Computed values

[PET-OMAD-S (machine-learned potential)] InGa2AlP4 (I-4) (remark: without LO-TO splitting): top optical phonon = 412 cm-1
[HSEsol] Cs2NaZnF6 (Fm-3m), at 16 GPa (remark: without LO-TO splitting): top optical phonon = 508 cm-1